{"formula": "Ga2Al2P3As", "sg": "Cmm2", "case": "neutral P-on-As antisite, 32-atom cell, from the pure elements", "xc": "LDA", "remark": "doubtful: it includes the strain energy of another functional's geometry", "formation energy [eV]": -0.21}
{"formula": "monoclinic ScNbO4", "sg": "C2/m", "xc": "PBEsol", "remark": "without LO-TO splitting", "highest zone-center phonon frequency [cm⁻¹]": 850}
{"formula": "monoclinic Y3Ge2Si2", "sg": "C2/m", "case": "(001) slab, 6.7 Å film", "xc": "r2SCAN+SOC", "remark": "doubtful: it includes the strain energy of another functional's geometry", "surface energy [J/m²]": 1.02}
{"formula": "tetragonal Pd4Ni5", "sg": "I4/mmm", "xc": "MEAM (force field)", "shear modulus (Hill average) [GPa]": 67.73, "Young's modulus (Hill average) [GPa]": 181.4, "elastic constant C11 [GPa]": 294.8, "elastic constant C12 [GPa]": 105.5, "elastic constant C13 [GPa]": 160.8, "elastic constant C33 [GPa]": 246.1}
{"formula": "monoclinic Co2Pd2Ni5", "sg": "C2/m", "case": "(100) slab, 10.2 Å film", "xc": "PBEsol", "density of states within about 0.2 eV of the Fermi level [states/eV per atom]": 1.446, "spin polarisation near the Fermi level [%]": -77.79, "largest spin moment on one atom [μB]": 2.092}
{"formula": "cubic CdPo", "sg": "F-43m", "case": "(110) slab, 7.1 Å film", "xc": "HSE06", "ionization potential [eV]": 5.28}
{"formula": "orthorhombic RbLiO", "sg": "Pnma", "case": "As-for-O substitution, 1 in 8", "xc": "HSE06", "mean distance from the doped site to its 3 nearest neighbours [Å]": 2.653, "change in volume per atom [%]": 14.68}
{"formula": "Ga2Al3", "sg": "R-3m", "xc": "HISS", "density of states within about 0.2 eV of the Fermi level [states/eV per atom]": 0.326}
{"formula": "MgLaPd2Ge2", "case": "(10-10) surface slab, about 8 Å thick (on the ordered crystal's own axes), with Pt for the outermost Pd", "xc": "PBEsol", "density of states within about 0.2 eV of the Fermi level [states/eV per atom]": 0.454}
{"formula": "LaFe", "sg": "P63/mmc", "case": "neutral Fe vacancy (site 2 of 2), 32-atom cell", "xc": "PBEsol", "density of states within about 0.4 eV of the Fermi level [states/eV per atom]": 1.272, "spin polarisation near the Fermi level [%]": -9.42, "largest spin moment on one atom [μB]": 1.403}
{"formula": "orthorhombic WNiSi", "sg": "Pnma", "xc": "r2SCAN+rVV10", "density of states within about 0.4 eV of the Fermi level [states/eV per atom]": 0.469}
{"formula": "rhombohedral MgSnGe2O6", "sg": "R3", "xc": "vdW-DF2", "bulk modulus [GPa]": 51}